DFT results

At the r²SCAN molecular dynamics level, one impact of a neutral 25 eV Ar atom on initially bare monoclinic HfO2(-111), after adding 10.7 HCl per nm² (incident along the normal, on a line that passes 1.65 Å from Cl 1.4 Å below the top and 0.67 Å from H 4.0 Å below the top, slab at 0 K) (remark: not checked against measurements; one trajectory, not a mean) shows a θf (scattered Ar, from normal) of 47 degrees, a scattering angle of reflected Ar relative to the incident direction of 133 degrees and an exit angle of the HfCl6OH4 (stretched, or already in pieces) ejected from the front (from the normal) of 30 degrees.